Computed values

According to DFT (PBEsol), Pb3Cd2S3Te2 [R3m] (+3% uniaxial deformation along [1-100], cell otherwise fixed) has a directional harmonic mean hole mass ⟨1/m_h*⟩⁻¹ of 0.454 m_0, a total energy per atom referenced to zero strain of 5.298 meV atom⁻¹ and a σ (uniaxial, tension positive) of 2.165 GPa.
At the DFT-LDA level, ZrP2O6F2 [P-3m1] (remark: doubtful) shows a directional harmonic mean hole mass ⟨1/m_h*⟩⁻¹ of 2.130 m_0.
At the r2SCAN+D3(BJ) level, C10H4F2O2Se [Pnma] shows a directional harmonic mean hole mass ⟨1/m_h*⟩⁻¹ of 8.114 m_0.
According to DFT (PBEsol), MgZn4O5 [Immm] (-1% biaxial strain in the (001) plane) has a directional harmonic mean hole mass ⟨1/m_h*⟩⁻¹ of 0.999 m_0, a total energy per atom referenced to zero strain of 2.069 meV atom⁻¹ and a mean biaxial stress (tension positive) of -3.202 GPa.